Calculated properties

CsTmMnBr6 (P312, trigonal) by r²SCAN+U+rVV10 => ab-plane hole mass 6.0 m_0, effective mass of holes in the c direction 13 m_0
ZrNiRh2 (P4/mmm, tetragonal) by r2SCAN => g(EF) 0.69 per eV per atom